Simulation summary

| Compound | Symmetry | Case | Method | Remark | Result |
|---|---|---|---|---|---|
| ferroelectric orthorhombic zirconium(IV) oxide | - | Pt_i | r2SCAN with HSE06 band edges | a lower state may be missing | zero-phonon line (ZPL) for electron capture at q = +1 2.75 eV; E_rel (e⁻ capture at q = +1) 1.33 eV; average phonon energy ⟨ħω⟩ for electron trapping at a defect of charge +1 55 meV; lower limit on the Huang–Rhys factor for electron capture by a center of charge +1 24.3; classical barrier for nonradiative electron capture in the +1 charge state 0.38 eV; emission FWHM at 300 K for electron capture in charge state +1 0.72 eV |
| ScAl7N8 | Cm | W on Sc's site, an ordered alloy | DD-RSH-CAM | - | zero-phonon line (ZPL) for electron capture at q = +2 3.05 eV; E_rel (e⁻ capture at q = +2) 0.80 eV; average phonon energy ⟨ħω⟩ for electron trapping at a defect of charge +2 96 meV; lower limit on the Huang–Rhys factor for electron capture by a center of charge +2 8.3; classical barrier for nonradiative electron capture in the +2 charge state 1.58 eV; vertical emission energy for radiative electron capture by the +2 state 2.25 eV |
| 2H-moly disulfide | - | Si_S | DD-RSH-CAM | not converged with the cell's size | zero-phonon line (ZPL) for electron capture at q = 0 1.00 eV; E_rel (e⁻ capture at q = 0) 0.09 eV; average phonon energy ⟨ħω⟩ for electron trapping at a defect of charge 0 41 meV; lower limit on the Huang–Rhys factor for electron capture by a center of charge 0 2.2; classical barrier for nonradiative electron capture in the 0 charge state 2.27 eV; vertical emission energy for radiative electron capture by the 0 state 0.91 eV |
| HfZrO4 | Cmmm | Ta on Hf's site | HSE06 | this method missed its lab check on levels | ZPL (h⁺ capture at q = 0) 4.52 eV; reorganization energy for hole capture by the q = 0 defect 1.09 eV; average phonon energy for hole capture in charge state 0 80 meV; lower bound to the Huang-Rhys S factor for hole capture at a centre in charge state 0 13.7; classical barrier for nonradiative hole capture in charge state 0 2.70 eV; E_em (radiative h⁺ capture, initial charge 0) 3.43 eV |